Calculated properties

reaction in which HF₂⁻ cleaves the Hf–N bond of Hf(OH)₃-NHHf(OH)₃, a model fragment of an oxidised hafnium nitride surface, in an aqueous medium, 3 further explicit waters, etchant at 1 mol/L, a path on which the metal first binds the new group by LC-ωPBE-D3(BJ)/SMD//B3LYP-D4 (remark: this method missed its lab check; rough, as its top isn't a saddle; the metal has fewer neighbors than in many solids, so may react far more easily than its film; the metal may hold too few waters; ωB97M-V's barriers on metals are below measured ones; forms with a further bridge, which can be much lower, were left out) → Gibbs energy barrier at 25 °C (largest rise from the reactants or any minimum reached first) 70.3 kJ/mol, log10 of the Eyring rate per bond in s⁻¹ (25 °C, 1 mol/L of etchant) 0.5
HF attack on a SiF₃-N(CH₃)₂ cluster representing SiCN with Si–N bond rupture in aqueous medium, 3 further explicit waters, etchant at 1 mol/L, an alternative to the lowest path found, associative path by ωB97M-V/SMD//B3LYP-D4 (remark: this method missed its lab check; rough, as a constrained structure stands in for a saddle; ωB97M-V's Si-N barriers are far below those from measured etch rates) → Gibbs energy barrier at 25 °C (largest rise from the reactants or any minimum reached first) 62.8 kJ/mol
aqueous oxidation of the Si-H bond of SiH₂(NH₂)-H (a cluster model of H-rich nitride or polysilazane) by H₂O₂, 3 further explicit waters, etchant at 1 mol/L, multistep oxidation by ωB97M-V/SMD//B3LYP-D4 (remark: this method missed its lab check; probably overstates the barrier, as another protonated group would leave first; probably too high, as this functional overestimates saddles with a long O-O bond) → Gibbs energy barrier at 25 °C (largest rise from the reactants or any minimum reached first) 97.8 kJ/mol, log10 of the Eyring rate per bond in s⁻¹ (25 °C, 1 mol/L of etchant) -4.3, log10 of the second-order Eyring rate constant per bond in L mol⁻¹ s⁻¹ (25 °C, dilute limit) -0.7
the aqueous cleavage of the Si-Si bond of Si(SiH3)(OH)2-SiH3 (a cluster model of silicon) by HF, 1 further explicit water, etchant at 1 mol/L, an alternative to the lowest path found, associative path by PBE0-D3(BJ)/SMD//B3LYP-D4 (remark: this method missed its lab check) → Gibbs energy barrier at 25 °C (largest rise from the reactants or any minimum reached first) 101.8 kJ/mol
oxidation of the Si-Si bond in the silicon cluster model Si(OH)₃-SiH(SiH₃)₂ by H₂O₂ in aqueous solution, 3 further explicit waters, etchant at 1 mol/L, an alternative to the lowest path found, multistep oxidation by r2SCAN-D4/SMD//B3LYP-D4 (remark: this method missed its lab check) → Gibbs energy barrier at 25 °C (largest rise from the reactants or any minimum reached first) 61.8 kJ/mol
Si–O bond scission in aqueous SiF₃-OSi(OH)₂F, a molecular model of SiO₂, by H2O with the aid of H₃PO₄, 3 further explicit waters, etchant at 1 mol/L, associative path by ωB97M-V/C-PCM//B3LYP-D4 (remark: this method missed its lab check; rough, as its top isn't a saddle) → Gibbs energy barrier at 25 °C (largest rise from the reactants or any minimum reached first, even off the path) 51.6 kJ/mol
the aqueous cleavage of the Sn-O bond of Sn(CH3)2(OH)-OSn(OH)2CH3 (a cluster model of a tin-oxo resist) by H3PO4, 3 further explicit waters, etchant at 1 mol/L, a path on which the metal first binds the new group by ωB97M-V/C-PCM//B3LYP-D4 (remark: this method missed its lab check; rough, as its top isn't a saddle; the metal has fewer neighbors than in many solids, so may react far more easily than its film; the metal may hold too few waters; ωB97M-V's barriers on metals are below measured ones; forms with a further bridge, which can be much lower, were left out) → Gibbs energy barrier at 25 °C (largest rise from the reactants or any minimum reached first) 37.1 kJ/mol, log10 of the Eyring rate per bond in s⁻¹ (25 °C, 1 mol/L of etchant) 6.3
oxidation reaction of GeH(SiH₃)₂-SiH₃ (cluster representation of SiGe) at its Ge–Si bond with the aqueous H₂O₂/F⁻ system, 3 further explicit waters, etchant at 1 mol/L, its parts already together, multistep oxidation by LC-ωPBE-D3(BJ)/SMD//B3LYP-D4 (remark: this method missed its lab check; ωB97M-V's barriers for Ge and SiGe are far above those from measured etch rates) → Gibbs energy barrier at 25 °C (largest rise from the reactants or any minimum reached first) 133.8 kJ/mol, log10 of the Eyring rate per bond in s⁻¹ (25 °C, 1 mol/L of preassociated etchant) -10.6
HCl attack on a Sn(OH)F₂-OSn(OH)₃ cluster representing SnO₂ with Sn–O bond rupture in aqueous medium, 3 further explicit waters, etchant at 1 mol/L, its parts already together, a path on which the metal first binds the new group by ωB97M-V/C-PCM//B3LYP-D4 (remark: this method missed its lab check; the metal has fewer neighbors than in many solids, so may react far more easily than its film; the metal may hold too few waters; ωB97M-V's barriers on metals are below measured ones; forms with a further bridge, which can be much lower, were left out) → Gibbs energy barrier at 25 °C (largest rise from the reactants or any minimum reached first) 62.8 kJ/mol, log10 of the Eyring rate per bond in s⁻¹ (25 °C, 1 mol/L of preassociated etchant) 1.8
aqueous cleavage of the Si-Si bond of Si(NH2)3-SiH3 (a cluster model of silicon-rich nitride) by F⁻, 3 further explicit waters, etchant at 1 mol/L, associative path by DLPNO-CCSD(T)/CBS//B3LYP-D4 plus ωB97M-V/SMD solvation (remark: this method missed its lab check) → Gibbs energy barrier at 25 °C (largest rise from the reactants or any minimum reached first) 66.4 kJ/mol, log10 of the Eyring rate per bond in s⁻¹ (25 °C, 1 mol/L of etchant) 1.2
aqueous cleavage of the Si-O bond of Si(OSiH3)2(O⁻)-OSiH3 (a cluster model of SiO2 in an alkali) by HF, 3 further explicit waters, etchant at 1 mol/L, associative path by r2SCAN-D4/SMD//B3LYP-D4 (remark: this method missed its lab check) → Gibbs energy barrier at 25 °C (largest rise from the reactants or any minimum reached first) 48.6 kJ/mol, log10 of the Eyring rate per bond in s⁻¹ (25 °C, 1 mol/L of etchant) 4.3
the aqueous cleavage of the W-O bond of WO2(OH)-OWO2OH (a cluster model of WO3) by HF2⁻, 6 further explicit waters, etchant at 1 mol/L, an alternative to the lowest path found, a path on which the metal first binds the new group by ωB97M-V/C-PCM//B3LYP-D4 (remark: this method missed its lab check; the metal has fewer neighbors than in many solids, so may react far more easily than its film; the metal may hold too few waters; ωB97M-V's barriers on metals are below measured ones; forms with a further bridge, which can be much lower, were left out) → Gibbs energy barrier at 25 °C (largest rise from the reactants or any minimum reached first) 64.0 kJ/mol
wet-etch step in which liquid water breaks the Si-H bond of the silicon model cluster Si(SiH₃)₃-H, 6 further explicit waters, in pure water, an alternative to the lowest path found, associative path by LC-ωPBE-D3(BJ)/SMD//B3LYP-D4 (remark: this method missed its lab check) → Gibbs energy barrier at 25 °C (largest rise from the reactants or any minimum reached first) 144.9 kJ/mol
H₂O₂ oxidation of the Si-Si bond in SiF₃-SiF₃, a cluster model of silicon, in water, 3 further explicit waters, etchant at 1 mol/L, multistep oxidation by ωB97M-V/SMD//B3LYP-D4 (remark: this method missed its lab check) → Gibbs energy barrier at 25 °C (largest rise from the reactants or any minimum reached first) 26.6 kJ/mol, log10 of the Eyring rate per bond in s⁻¹ (25 °C, 1 mol/L of etchant) 8.1
aqueous Si(OH)₃-F + OH⁻ reaction (Si-F bond broken), 2 further explicit waters, etchant at 1 mol/L, associative path by LC-ωPBE-D3(BJ)/SMD//B3LYP-D4 (remark: this method missed its lab check) → Gibbs energy barrier at 25 °C (largest rise from the reactants or any minimum reached first) 51.8 kJ/mol, log10 of the Eyring rate per bond in s⁻¹ (25 °C, 1 mol/L of etchant) 3.7
aqueous reaction in which the HO₂⁻ anion oxidizes the silicon–germanium bond of the SiGe model cluster Si(GeH₃)(OH)₂-GeH₃, 2 further explicit waters, etchant at 1 mol/L, multistep oxidation by r2SCAN-D4/SMD//B3LYP-D4 (remark: this method missed its lab check; rough, as its top isn't a saddle; ωB97M-V's barriers for Ge and SiGe are far above those from measured etch rates) → Gibbs energy barrier at 25 °C (largest rise from the reactants or any minimum reached first) 37.0 kJ/mol, log10 of the Eyring rate per bond in s⁻¹ (25 °C, 1 mol/L of etchant) 6.3
Si(OH)₂F–OSi(OH)₃ + H2O (aqueous Si–O cleavage, SiO₂ cluster model), 4 further explicit waters, in pure water, an alternative to the lowest path found, associative path by r2SCAN-D4/SMD//B3LYP-D4 (remark: this method missed its lab check) → Gibbs energy barrier at 25 °C (largest rise from the reactants or any minimum reached first) 49.5 kJ/mol
the aqueous cleavage of the Si-C bond of Si(CH3)(OH)2-CH3 (a cluster model of a low-k organosilicate) by acid hydrolysis with H3O⁺, 3 further explicit waters, etchant at 1 mol/L, dissociative path by DLPNO-CCSD(T)/CBS//B3LYP-D4 plus ωB97M-V/SMD solvation (remark: this method missed its lab check; probably too high, as the hydronium must stay beside the bond) → Gibbs energy barrier at 25 °C (largest rise from the reactants or any minimum reached first) 171.1 kJ/mol, log10 of the Eyring rate per bond in s⁻¹ (25 °C, 1 mol/L of etchant) -17.2
Si–N bond cleavage by aqueous HF₂⁻ in the silicon nitride cluster model Si(OH)₃-NHSiH₃, 6 further explicit waters, etchant at 1 mol/L, associative path by ωB97M-V/SMD//B3LYP-D4 (remark: this method missed its lab check; ωB97M-V's Si-N barriers are far below those from measured etch rates) → Gibbs energy barrier at 25 °C (largest rise from the reactants or any minimum reached first) 54.4 kJ/mol, log10 of the Eyring rate per bond in s⁻¹ (25 °C, 1 mol/L of etchant) 3.3, log10 of the second-order Eyring rate constant per bond in L mol⁻¹ s⁻¹ (25 °C, dilute limit) 3.3
H₃PO₄ attack on cluster-modeled low-k organosilicate (Si(CH₃)(OH)₂-OSiH₃) in water with Si-O bond rupture, 4 further explicit waters, etchant at 1 mol/L, an alternative to the lowest path found, associative path by r2SCAN-D4/SMD//B3LYP-D4 (remark: this method missed its lab check) → Gibbs energy barrier at 25 °C (largest rise from the reactants or any minimum reached first) 73.3 kJ/mol
aqueous-phase reaction of NH₂O⁻ with SiF₃-SiH₃ (Si cluster model) that breaks the Si-Si bond, 3 further explicit waters, etchant at 1 mol/L, associative path by ωB97M-V/SMD//B3LYP-D4 (remark: this method missed its lab check) → Gibbs energy barrier at 25 °C (largest rise from the reactants or any minimum reached first) 44.0 kJ/mol, log10 of the Eyring rate per bond in s⁻¹ (25 °C, 1 mol/L of etchant) 5.1
Si-H bond of Si(SiH₃)₂(OH)-H, a model cluster for silicon, oxidized by aqueous H₂O₂ in the presence of HF, 3 further explicit waters, etchant at 1 mol/L, its parts already together, an alternative to the lowest path found, multistep oxidation by LC-ωPBE-D3(BJ)/SMD//B3LYP-D4 (remark: this method missed its lab check) → Gibbs energy barrier at 25 °C (largest rise from the reactants or any minimum reached first) 134.9 kJ/mol
the aqueous cleavage of the Si-O bond of SiF3-OGa(OH)2(H2O) (a cluster model of a silicate of Ga) by HF, 3 further explicit waters, etchant at 1 mol/L, an alternative to the lowest path found, associative path by LC-ωPBE-D3(BJ)/SMD//B3LYP-D4 (remark: this method missed its lab check; the metal has fewer neighbors than in many solids, so may react far more easily than its film; the metal may hold too few waters; forms with a further bridge, which can be much lower, were left out) → Gibbs energy barrier at 25 °C (largest rise from the reactants or any minimum reached first) 40.5 kJ/mol
H₃O⁺-assisted cleavage of the Si–Ge bond by HF in water for the SiH(OH)₂-GeH₃ cluster model of SiGe, 3 further explicit waters, etchant at 1 mol/L, its parts already together, associative path by r2SCAN-D4/SMD//B3LYP-D4 (remark: this method missed its lab check; ωB97M-V's barriers for Ge and SiGe are far above those from measured etch rates) → Gibbs energy barrier at 25 °C (largest rise from the reactants or any minimum reached first) 75.3 kJ/mol, log10 of the Eyring rate per bond in s⁻¹ (25 °C, 1 mol/L of preassociated etchant) -0.4
wet-etch step in which water, helped by H₃PO₄, breaks the Si-Si bond of SiHF-Si on an edge of a ten-atom silicon cluster terminated by H (cluster model of the (100) Si face), 3 further explicit waters, etchant at 1 mol/L, an alternative to the lowest path found, associative path by PBE0-D3(BJ)/SMD//B3LYP-D4 (remark: this method missed its lab check) → Gibbs energy barrier at 25 °C (largest rise from the reactants or any minimum reached first) 103.1 kJ/mol
Ge-Ge bond oxidation of GeH₂(OH)-GeH₃ (germanium cluster model) by H₂O₂ with F⁻ in aqueous solution, 3 further explicit waters, etchant at 1 mol/L, its parts already together, an alternative to the lowest path found, multistep oxidation by LC-ωPBE-D3(BJ)/SMD//B3LYP-D4 (remark: this method missed its lab check; rough, as a constrained structure stands in for a saddle; ωB97M-V's barriers for Ge and SiGe are far above those from measured etch rates) → Gibbs energy barrier at 25 °C (largest rise from the reactants or any minimum reached first) 166.0 kJ/mol
the aqueous cleavage of the Si-O bond of SiH(GeH3)2-OH (a cluster model of SiGe) by F⁻, 3 further explicit waters, etchant at 1 mol/L, an alternative to the lowest path found, associative path by PBE0-D3(BJ)/SMD//B3LYP-D4 (remark: this method missed its lab check; rough, as a constrained structure stands in for a saddle) → Gibbs energy barrier at 25 °C (largest rise from the reactants or any minimum reached first) 92.3 kJ/mol
Si(OSiH₃)F₂–OSiH₃ + H₃O⁺(aq) (Si–O acid hydrolysis, SiO₂ cluster model), 2 further explicit waters, etchant at 1 mol/L, an alternative to the lowest path found, associative path by ωB97M-V/SMD//B3LYP-D4 (remark: this method missed its lab check; probably too high, as the hydronium must stay beside the bond) → Gibbs energy barrier at 25 °C (largest rise from the reactants or any minimum reached first) 84.1 kJ/mol
cleavage of the Ge–Ge bond in the Ge cluster model Ge(GeH₃)(OH)₂-GeH₃ by aqueous OH⁻, 2 further explicit waters, etchant at 1 mol/L, associative path by ωB97M-V/C-PCM//B3LYP-D4 (remark: this method missed its lab check; ωB97M-V's barriers for Ge and SiGe are far above those from measured etch rates) → Gibbs energy barrier at 25 °C (largest rise from the reactants or any minimum reached first) 50.8 kJ/mol, log10 of the Eyring rate per bond in s⁻¹ (25 °C, 1 mol/L of etchant) 3.9
aqueous cleavage of the Si-Si bond of Si(OSiH3)(SiH3)(OH)-SiH3 (a cluster model of silicon with oxygen) by F⁻, 3 further explicit waters, etchant at 1 mol/L, associative path by DLPNO-CCSD(T)/CBS//B3LYP-D4 plus ωB97M-V/SMD solvation (remark: this method missed its lab check) → Gibbs energy barrier at 25 °C (largest rise from the reactants or any minimum reached first) 48.6 kJ/mol, log10 of the Eyring rate per bond in s⁻¹ (25 °C, 1 mol/L of etchant) 4.3
aqueous-phase Si-C oxidation of Si(OH)F₂-CH₂SiH₃ (cluster model of either SiC or SiCO) by H₂O₂, 3 further explicit waters, etchant at 1 mol/L, multistep oxidation by ωB97M-V/SMD//B3LYP-D4 (remark: this method missed its lab check; probably too high, as this functional overestimates saddles with a long O-O bond) → Gibbs energy barrier at 25 °C (largest rise from the reactants or any minimum reached first) 135.3 kJ/mol, log10 of the Eyring rate per bond in s⁻¹ (25 °C, 1 mol/L of etchant) -10.9, log10 of the second-order Eyring rate constant per bond in L mol⁻¹ s⁻¹ (25 °C, dilute limit) -10.9
the aqueous oxidation of the Si-P bond of SiH2(OH)-PH2 (a cluster model of phosphorus-doped silicon) by H2O2 with HCl, 3 further explicit waters, etchant at 1 mol/L, its parts already together, an alternative to the lowest path found, multistep oxidation by r2SCAN-D4/SMD//B3LYP-D4 (remark: this method missed its lab check) → Gibbs energy barrier at 25 °C (largest rise from the reactants or any minimum reached first) 57.0 kJ/mol